Calculated properties

| Formula | Symmetry | System | Method | r²SCAN+rVV10 κl,avg at T = 300 K [W/(m K)] | r2SCAN BTE phonon thermal conductivity κph in the direction of poorest heat conduction at 300 K [W/(m K)] | r2SCAN Boltzmann-transport lattice thermal conductivity anisotropy (highest/lowest direction) at 300 K | Average phonon broadening relative to mode frequency at 300 K from the BTE with the r2SCAN functional [%] | r2SCAN BTE coherent share of κ_lat at 300 K [%] |
|---|---|---|---|---|---|---|---|---|
| PtSi2S6 | P-31m | temperature: 300 | Boltzmann equation in r2SCAN+rVV10 | 26.7 | 2.44 | 15.91 | 0.55 | 0.49 |
| Pt2SiS6 | P-31m, #162 | temperature: 300 | Boltzmann equation in r2SCAN+rVV10 | 40.4 | 3.11 | 18.96 | 0.35 | 0.21 |